Computed values

Formula, Case, Method, Remark, Result
"t-ZrO2 (112) slab in vacuum (P42/nmc, 7 cation layers)", "clean slab, indexed to a 3.6 × 3.6 × 5.2 Å bulk cell", LDA on r2SCAN+rVV10 geometries, not checked against measurements, surface energy (mean of both faces) 1.81 J/m²; energy relative to the bulk monoclinic (P21/c) phase 653.3 meV per cation; energy of the crystal that it was cut from relative to the bulk monoclinic (P21/c) phase 54.7 meV per cation; magnitude of the difference between its faces' vacuum levels 0.00 eV
"free-standing Hf0.5Zr0.5O2 slab (parent phase: antipolar orthorhombic Pbca, orientation: (100), cation layers: 6)", "bare slab biaxially strained by -1.5%, Hf and Zr on alternating cation planes, indices based on a 10.0 × 5.2 × 5.1 Å unit cell", r2SCAN+rVV10, not checked against measurements, "surface energy (mean of both faces, relative to the equally strained crystal) 2.33 J/m²; energy relative to the bulk monoclinic (P21/c) phase without strain 665.7 meV per cation; energy of the equally strained crystal that it was cut from relative to the bulk monoclinic (P21/c) phase without strain 42.5 meV per cation; magnitude of the difference between its faces' vacuum levels 0.33 eV"